Computed values

| compound | symmetry | method | remark | result |
|---|---|---|---|---|
| body-centered cubic Pd | - | EAM (force field) | - | c11 165.2 GPa; c12 178.2 GPa; c44 83.74 GPa |
| W5Au3 | Im-3m, #229 | DFT-r2SCAN | doubtful: the cell is unstable against strain in DFT | c11 186.6 GPa; c12 311.1 GPa; c44 171.8 GPa |
| ordered GaTe0.5Se0.5 | R-3m, #166 | PET-OMat-S (machine-learned potential) | - | c11 66.64 GPa; c12 36.27 GPa; c13 29.80 GPa; c33 68.62 GPa; c44 7.93 GPa |
| W3Au5 | Im-3m, #229 | DFT-PBE | doubtful: the cell is unstable against strain in DFT | c11 175.4 GPa; c12 222.3 GPa; c44 97.80 GPa |
| Hf3P2S3 | P-62m, #189 | PET-OMAD-S (machine-learned potential) | doubtful: the cell is unstable against strain in DFT | c11 245.3 GPa; c12 109.1 GPa; c13 36.60 GPa; c33 147.3 GPa; c44 -571.0 GPa |
| ZrSiC2 | R3m | DFT-PBE | doubtful: the cell is unstable against strain in DFT | c11 272.8 GPa; c12 85.47 GPa; c13 90.43 GPa; c33 344.0 GPa; c44 -7.68 GPa |
| LaScNb2O8 | I-4, #82 | MACE-MPA-0 (machine-learned potential) | - | c11 206.7 GPa; c12 126.3 GPa; c13 79.92 GPa; c33 152.0 GPa; c44 19.64 GPa; max. Γ phonon freq. (computed cell) 765.2 cm-1 |
| SrMgF4 | P4/mmm | DFT-PBEsol | - | c11 126.2 GPa; c12 72.53 GPa; c13 48.06 GPa; c33 200.9 GPa; c44 -662.0 GPa |
| Ta5In3 | Im-3m, #229 | PET-OMAD-S (machine-learned potential) | - | c11 116.3 GPa; c12 184.8 GPa; c44 100.7 GPa; max. Γ phonon freq. (computed cell) 209.7 cm-1 |
| CaInAlO4 | R3m, #160 | DFT-PBEsol | doubtful: the cell is unstable against strain in DFT | c11 200.2 GPa; c12 113.7 GPa; c13 113.3 GPa; c33 262.1 GPa; c44 -21.74 GPa |
| ordered Rb0.5K0.5Tl2Bi | R-3m, #166 | DFT-PBEsol | doubtful | c11 38.26 GPa; c12 25.79 GPa; c13 20.86 GPa; c33 43.44 GPa; c44 2.16 GPa |
| RuIrSi2 | P4/mmm, #123 | PET-OMAD-S (machine-learned potential) | doubtful: the cell is unstable against strain in DFT | c11 276.1 GPa; c12 285.1 GPa; c13 208.0 GPa; c33 364.2 GPa; c44 89.27 GPa |
| TiPd2Zn | P4/mmm, #123 | MACE-MPA-0 (machine-learned potential) | - | c11 148.1 GPa; c12 156.5 GPa; c13 106.8 GPa; c33 215.3 GPa; c44 56.25 GPa |
| CoCu2 | I4/mmm | DFT-PBE | - | c11 267.0 GPa; c12 74.91 GPa; c13 124.6 GPa; c33 197.4 GPa; c44 88.20 GPa; νH 0.340 |
| K2Al2ZrO6 | R-3m, #166 | MACE-MPA-0 (machine-learned potential) | doubtful: the cell is unstable against strain in DFT | c11 181.9 GPa; c12 71.44 GPa; c13 15.28 GPa; c33 62.42 GPa; c44 -14.92 GPa |
| Na2Pb7 | P-3m1, #164 | PET-OMAD-S (machine-learned potential) | doubtful: it relaxed to a cell whose proportions differ from the given one's by over 8% | c11 28.75 GPa; c12 26.79 GPa; c13 22.37 GPa; c33 27.10 GPa; c44 -4.27 GPa; max. Γ phonon freq. (computed cell) 90.51 cm-1 |
| ordered In0.25Ga0.75Sb | P-43m, #215 | DFT-PBEsol | - | c11 73.45 GPa; c12 36.23 GPa; max. Γ phonon freq. (computed cell) 207.0 cm-1 |
| NbMo2 | P-3m1, #164 | PET-MAD-S 1.6 (machine-learned potential) | doubtful: the cell is unstable against strain in DFT | c11 262.6 GPa; c12 153.4 GPa; c13 119.4 GPa; c33 302.3 GPa; c44 8.93 GPa |
| TiNbC | P3m1, #156 | DFT-PBE | doubtful: the cell is unstable against strain in DFT | c11 375.4 GPa; c12 93.97 GPa; c13 80.28 GPa; c33 330.4 GPa; c44 -50.60 GPa |